Computed values

When cubic MoMn3V4 [Im-3m] is calculated with rMS-RPBEl (remark: doubtful: it includes the strain energy of another functional's geometry), the formation energy per atom is -0.19 eV per atom.